We ran r²SCAN on PrPd2Si2 (I4/mmm) and found that its crystal density is 7.61 g cm⁻³, its E_hull (compound itself excluded from the hull) is -63 meV per atom and its DOS at the Fermi level is 0.43 per eV per atom.

We ran r²SCAN on Ba3Ta4O12 (Im-3m) and found that its crystal density is 8.33 g cm⁻³, its E_hull (compound itself excluded from the hull) is 26 meV per atom, its cohesive energy per atom is 7.00 eV/atom and its DOS at the Fermi level is 0.18 per eV per atom.

When NdAu2Al2 (P4/nmm) is calculated with r²SCAN, the crystal density is 9.75 g cm⁻³, the E_hull (compound itself excluded from the hull) is -58 meV per atom and the DOS at the Fermi level is 0.46 per eV per atom.

We ran r²SCAN on thortveitite-type Ca2As2O7 (C2/m) and found that its crystal density is 3.59 g cm⁻³, its E_hull (compound itself excluded from the hull) is 9 meV per atom and its cohesive energy per atom is 4.98 eV/atom.

When orthorhombic Fe3B is calculated with r²SCAN, the crystal density is 7.45 g cm⁻³, the E_hull (compound itself excluded from the hull) is 21 meV per atom, the cohesive energy per atom is 5.21 eV/atom and the DOS at the Fermi level is 0.43 per eV per atom. When Fe3B (tetragonal, I-4) is measured, the density is 7.3 g/cm³ (theoretical density).

When Fe4Pt (I4/m) is calculated with r²SCAN, the crystal density is 11.02 g cm⁻³, the E_hull (compound itself excluded from the hull) is 5 meV per atom, the cohesive energy per atom is 5.03 eV/atom and the DOS at the Fermi level is 0.53 per eV per atom.

We ran r²SCAN on Fe10AlB3 (Fm-3m) and found that its crystal density is 6.82 g cm⁻³, its E_hull (compound itself excluded from the hull) is 90 meV per atom, its cohesive energy per atom is 5.04 eV/atom and its DOS at the Fermi level is 0.44 per eV per atom.

We ran r2SCAN+rVV10 on BaCdAsF (P4/nmm) and found that its crystal density is 6.21 g cm⁻³, its E_hull (compound itself excluded from the hull) is -31 meV per atom and its cohesive energy per atom is 3.99 eV/atom.

When cubic In2Ge2O7 is calculated with r²SCAN, the crystal density is 7.00 g cm⁻³, the E_hull (compound itself excluded from the hull) is -8 meV per atom and the cohesive energy per atom is 4.79 eV/atom.

When Na2Cd3F8 (R-3m) is calculated with r²SCAN, the crystal density is 4.33 g cm⁻³, the E_hull (compound itself excluded from the hull) is 69 meV per atom and the cohesive energy per atom is 3.52 eV/atom.

When PaAu3 (Fm-3m) is calculated with r²SCAN, the crystal density is 16.68 g cm⁻³, the E_hull (compound itself excluded from the hull) is 44 meV per atom, the cohesive energy per atom is 4.57 eV/atom and the DOS at the Fermi level is 1.26 per eV per atom.

When TaVB (P42/mnm) is calculated with r²SCAN, the crystal density is 10.57 g cm⁻³, the E_hull (compound itself excluded from the hull) is 686 meV per atom, the cohesive energy per atom is 6.29 eV/atom and the DOS at the Fermi level is 0.42 per eV per atom.

When Zr5VC3 (C2/m) is calculated with r²SCAN, the crystal density is 6.18 g cm⁻³, the E_hull (compound itself excluded from the hull) is 172 meV per atom, the cohesive energy per atom is 6.78 eV/atom and the DOS at the Fermi level is 0.61 per eV per atom.

We ran r²SCAN on double perovskite Ca3WO6 and found that its crystal density is 5.18 g cm⁻³, its E_hull (compound itself excluded from the hull) is 8 meV per atom and its cohesive energy per atom is 6.19 eV/atom.

When KBaHg6 (P-6m2) is calculated with r²SCAN, the crystal density is 9.54 g cm⁻³, the E_hull (compound itself excluded from the hull) is 17 meV per atom, the cohesive energy per atom is 1.08 eV/atom and the DOS at the Fermi level is 0.51 per eV per atom.

When ScHf6N8 (Fm-3m) is calculated with r²SCAN, the crystal density is 11.30 g cm⁻³, the E_hull (compound itself excluded from the hull) is 28 meV per atom, the cohesive energy per atom is 7.29 eV/atom and the DOS at the Fermi level is 0.12 per eV per atom.